r²SCAN+U run on Zn3MoO4 (P42/mmc) finished: calculated gap's slope with the logarithm of the volume = -1.45 eV, gap's slope with pressure = 10.2 meV per GPa, calculated least direct gap's slope with the logarithm of the volume = -1.44 eV, growth of the moments for 1% more volume = 0.50 %
r²SCAN+U run on Cs12Cu5V6O24 (P-1) finished: calculated gap's slope with the logarithm of the volume = 0.48 eV, gap's slope with pressure = -23.1 meV per GPa, calculated least direct gap's slope with the logarithm of the volume = 0.47 eV
r2SCAN run on ZnBeS2 (I-42d) finished: calculated gap's slope with the logarithm of the volume = 2.39 eV, gap's slope with pressure = -27.4 meV per GPa, calculated least direct gap's slope with the logarithm of the volume = 2.39 eV